First-principles data

Task: estimate the HSE06 result for Ir on Ga's site in beta-Ga2O3 (space group C2/m) (charge +2, spin 1, on the Ga site with 6 O at a mean 2.00 Å, about Cs symmetry, nucleus: Ga with 6 O at 1.90 to 2.21 Å, 3.17 Å from the atom with the most spin, mean of 2 alike).
Answer: C_Q(⁶⁹Ga) 14.2 MHz, η 0.74, ∫(ρ↑ − ρ↓) dV over the atom's Voronoi cell 0.005 electrons, atomic s spin population ρ_s (PAW sphere) 0.002 electrons, site-projected net spin of p character (PAW sphere) 0.003 electrons and d contribution to the site's PAW-sphere spin magnetisation 0.001 electrons

Task: estimate the rev-vdW-DF2 result for the band of the Si-O stretch of OH bonded to Si (mixed with the motion of the slab's own bonds; 2 modes per cell) at the reacting site after the step O-HfI3* + H2O → O-HfI2(OH)* + HI (earlier: HfI4 binds at O-H and loses I as HI) on α-cristobalite SiO2(101) slab bearing 4.9 single silanols (≡Si-OH) per square nanometer of surface (1.6 nm² cell) (remark: not checked against measurements; the product may have lower forms).
Answer: integrated IR absorption intensity per cell, polarised along the surface normal 9.0 km/mol

Task: estimate the LAK ΔSCF on r2SCAN geometries result for an Al atom (bonded to 3 O at 1.81 to 1.83 Å and 1 Mo at 2.70 Å; 2.3 Å into the amorphous Al2O3 from the electrode's outer plane) in a stack of amorphous Al2O3 between Mo(110) electrodes (remark: atoms' shifts narrowly missed their lab check; one small model of the interface; the stack has a lower, rebuilt form; the shift's zero is unsure by a few tenths of an eV; the frozen core made Al's shifts 12% off in test molecules).
Answer: Al 2p CLS vs. mean BE in a-Al2O3 at 3–5.5 Å from the metal -1.37 eV

Q: What does r2SCAN give for a Zn atom (bonded to 4 O; 2.48 Å from the defect) at two interstitial H from a split H2 (charge 0; as one H on metal and a hydroxyl; the metals nearest to either H are Zn at 1.6 Å, Zn at 1.9 Å, Ga at 2.3 Å, Zn at 2.5 Å and In at 2.7 Å) in amorphous InGaZnO_x (In/Ga/Zn molar ratio 3/1/2) (remark: not checked against measurements; a learned potential made the glass; includes a lasting rearrangement of the glass; with the core hole its sign may differ)?
A: The initial-state Zn 1s core-level binding energy shift relative to the Zn average in the defect-free film is 0.58 eV and the initial-state contribution to the Zn 1s binding energy shift, referenced to the same atom with no defect present is 0.65 eV.

Q: What does binary-encounter-Bethe (BEB) theory on G0W0 levels//ωB97X-D3(BJ) give for gaseous SeMe(NHtBu) (name: (tert-butylamido)(methyl)selenium) (remark: this method missed its lab check)?
A: The total electron ionization (EI) cross-section maximum is 22.3 Å².

Task: estimate the r2SCAN result for an O atom (bonded to 3 In and 1 Zn; 3.52 Å from the defect) at interstitial H (charge -1; as a hydroxyl; nearest metals In at 2.4 Å, In at 2.5 Å, In at 2.7 Å, In at 2.9 Å and Ga at 3.2 Å) in amorphous In-Ga-Zn oxide (In:Ga:Zn = 10:1:1) (remark: not checked against measurements; a learned potential made the glass; it may ionize in a larger cell; metals trap two of the electrons, and in HSE06 such forms are almost never as stable as charge +1; includes a lasting rearrangement of the glass; without the cell's charged background, about 0.2 eV higher per unit of positive charge; with the core hole its sign may differ).
Answer: initial-state O 1s core-level binding energy shift relative to the O average in the defect-free film 0.65 eV and initial-state contribution to the O 1s binding energy shift, referenced to the same atom with no defect present 0.22 eV

Task: estimate the r2SCAN ΔSCF on r2SCAN+rVV10 geometries result for a surface O atom (bonded to H and Al; accepting an H bond from O, donating an H bond to O; level with the adsorbate-free surface's top heavy atom) beside intact adsorbed H2O on AlN(0001) with 0.75 ML OH and 0.25 ML H2O together capping every top Al atom (coverage 1.00 per nm²) (remark: its lab check passed, but had no case like this; the slab has an unscreened polarization field; the surface is metastable, as it has a lower form; the slab's own field lowers the top's lines by roughly 0.55 eV against the substrate's).
Answer: binding energy E_b of the oxygen 1s level with respect to the vacuum level of the surface without adsorbates (calibrated to one measured line) 536.52 eV

Task: estimate the r2SCAN result for vacancy-mediated Re diffusion in dinickel silicide (Ni2Si) (space group Pnma) (on Ni's site, paired with a vacancy of Ni, axes b < a < c, rich limits set by the pure elements or spontaneous vacancies, ignoring other compounds) (remark: this method missed its lab check; diffusion in real samples may be far faster).
Answer: activation energy of diffusion with equilibrium vacancies, Ni-rich 2.84 eV and activation energy of diffusion with equilibrium vacancies, Si-rich 2.05 eV

Task: estimate the one-shot HSE06 on r2SCAN+rVV10 orbitals and geometries result for an isolated ZnO(10-10) slab of 6 cation planes built from the P6_3mc wurtzite phase (2×1 cell, bare, doped with 2 N for O and 1 O vacancy per 34 Å² cell, dopants in the outermost cation layer) (remark: not checked against measurements).
Answer: N dopant formation energy with NH3 as the source and H2O as the sink 2.048 eV per N

Q: What does PBEsol on HSE06 geometries give for Mg on Zr's site next to Ta on Zr's site in monoclinic ZrO2 (space group P21/c) (charge -2, spin 1/2, about C1 symmetry, nucleus: Zr with 7 O at 2.07 to 2.26 Å, 3.47 Å from the atom with the most spin) (remark: hardly checked against measurements for such a metal; the isotropic part is numerically unsure by about 3 MHz; the isotropic part lacks core polarization)?
A: The ⁹¹Zr isotropic hyperfine coupling constant is -7.02 MHz.

Task: estimate the rev-vdW-DF2 result for AlCl3 on Al-terminated θ-CuAl2(001) at an hfac precoverage of 2.2 per nm² (1.83 nm² cell, hfac: hexafluoroacetylacetonate) (remark: this method missed its lab check on clean surfaces; the layer rearranges into a lower form than its reference; the search may have missed a lower arrangement of the layer; the clean surface's cell may differ in width).
Answer: change in adsorption energy relative to the clean surface (positive = weaker binding) 0.65 eV

Task: estimate the HSE06 result for S on O's site next to a vacancy of O in monoclinic HfO2 (space group P21/c) (charge +1, spin 1/2, on the O site with 3 Hf at a mean 2.08 Å and the O site with 3 Hf at a mean 2.08 Å, about C1 symmetry, nucleus: S with 4 Hf at 2.37 to 2.94 Å, part of the defect, 3.82 Å from the atom with the most spin) (remark: the isotropic part lacks core polarization).
Answer: ³³S HFC tensor principal component (smallest in magnitude) 31.6 MHz, sulfur-33 hyperfine interaction principal value of second-largest magnitude 31.8 MHz and sulfur-33 hyperfine interaction principal value of greatest magnitude 40.7 MHz

Task: estimate the LAK on r2SCAN geometries result for an H atom (neighbours Ga at 1.69 Å (which has 4 O), Ga at 1.76 Å (4 O); nearest O at 2.39 and 2.39 Å) at interstitial H (charge -1; as H on metal; nearest metals Ga at 1.7 Å, Ga at 1.8 Å, Zn at 2.7 Å, Zn at 3.0 Å and Ga at 3.1 Å) in gallium zinc oxide (amorphous, 2 Ga per 1 Zn) (remark: such values missed their lab check, which had only other elements; a learned potential made the glass; usually not the lowest form at this charge).
Answer: ²H quadrupole coupling constant C_Q 0.061 MHz and quadrupole asymmetry parameter η 0.50

Task: estimate the PBEsol on HSE06 geometries result for Hg at the Si position in zinc-blende SiGe (an ordered alloy, charge -1, spin 1/2, about Cs symmetry, nucleus: Ge with 3 Si at 2.36 to 2.39 Å and 1 Hg at 2.51 Å, 4.1 Å from the atom with the most spin, mean of 2 alike) (remark: sensitive to the k-mesh).
Answer: ∫(ρ↑ − ρ↓) dV over the atom's Voronoi cell 0.033 electrons

Task: estimate the PBEsol on r2SCAN geometries result for Zn on Ru's site in amorphous Ru50Ti50 (mean over sites) (remark: not checked against measurements; a learned potential made the glass; sites were chosen for an easy hop of the host's atom).
Answer: impurity–vacancy binding energy with a neighboring V_Ru (positive values mean attraction) -0.14 eV and ΔE‡ for the hop into a neighboring Ru vacancy 0.38 eV

Q: What does r2SCAN+rVV10 give for a hexagonal wurtzite Al0.67Sc0.33N(0001) slab between the Ti-terminated (111) surfaces of two TiN electrodes shorted together (8 cation planes thick, ordered alloy with zigzag chains of the rarer cation, rock-salt TiN strained to fit the film, abrupt single-domain model, with Ta in place of the metal of the electrode's first plane at its top interface, at the top electrode) (remark: this method missed its lab check; the electrode is strained by up to 5.6%; an electrode reconstructed; includes any change in the interface's bonding)?
A: The Δφ_Bn on switching P from pointing toward the electrode to pointing away from it is -0.83 eV and the λ_eff is -0.032 Å.